DFT results

[PBE+D3(BJ)] VAsBr (P3m1), +2% uniaxial strain along [1-100], other dimensions held: density of states within about 0.2 eV of the Fermi level = 0.710 states/eV per atom, mean Fermi velocity = 1.929 10⁵ m/s, spin polarisation near the Fermi level = 34.12 %, largest spin moment on one atom = 0.791 μB, energy relative to the unstrained cell = 1.780 meV/atom, uniaxial stress, positive in tension = 1.392 GPa
[PET-OMAD-S (machine-learned potential)] Zr₃CN₂ (P3̄m1): bulk modulus = 229 GPa